Calculated properties

monoclinic CdHg6SeTe4S2 [Cm] / Stillinger-Weber (force field) / bulk modulus B 49 GPa
tetragonal MgTiNi [P4/nmm] / PET-OMat-S (machine-learned potential) / bulk modulus B 72 GPa
monoclinic CoRhAs2P2 [Pc] / MACE-MPA-0 (machine-learned potential) / bulk modulus B 161 GPa
V2Ni8AlGa [P-1] / PBEsol (remark: doubtful: it relaxed to a cell whose proportions differ from the given one's by over 8%) / bulk modulus B 213 GPa
trigonal HfZrBiSb [P-3m1] / PBEsol / bulk modulus B 98 GPa
cubic YAgCuIn [F-43m] / PBEsol / bulk modulus B 93 GPa
orthorhombic Ag2Au6Sn [Imm2] / r2SCAN / bulk modulus B 123 GPa
monoclinic Cu2HfSe2S [P21/m] / PET-MAD-S 1.6 (machine-learned potential) / bulk modulus B 49 GPa
Pt5NiGeSi2 [Amm2] / PBEsol / bulk modulus B 215 GPa
monoclinic HfZr4BN4 [Cm] / PET-MAD-S 1.6 (machine-learned potential) / bulk modulus B 220 GPa
rhombohedral CaYPTe [R3m] / HSE06 / bulk modulus B 59 GPa
monoclinic La6SbBiAs4 [C2] / PET-OMAD-S (machine-learned potential) / bulk modulus B 61 GPa
orthorhombic InAlGaN3 [Pmn21] / PET-MAD-S 1.6+D3(BJ) (machine-learned potential) / bulk modulus B 180 GPa
Al2InGaP3Sb [Amm2] / PBEsol / bulk modulus B 71 GPa
tetragonal RuGeSi [P4/nmm] / PBEsol / bulk modulus B 166 GPa
orthorhombic In2Ga3As2Sb3 [Imm2] / PET-OMAD-S+D3(BJ) (machine-learned potential) / bulk modulus B 55 GPa